[transition-state theory on RPBE with r2SCAN+rVV10's prefactor] single adsorbed titanium atom on (110)-oriented copper strained 3% in biaxial tension (remark: not checked against measurements; the adatom is metastable, as it's lower once it enters or rearranges the surface; only a scale, as the barrier is under 3 kT): Γ_hop per path in the easiest direction at 400 °C = 1.9e+11 s⁻¹
[transition-state theory on r2SCAN+rVV10] a single W adatom on two layers of pseudomorphic Ir on Ru(0001) (remark: not checked against measurements; the program warned about an electronic state; the added element's arrangement is assumed): Γ_hop per path in the easiest direction at 25 °C = 6.4 s⁻¹, Γ_hop per path in the easiest direction at 100 °C = 1400 s⁻¹, Γ_hop per path in the easiest direction at 250 °C = 680000 s⁻¹, Γ_hop per path in the easiest direction at 400 °C = 2.1e+07 s⁻¹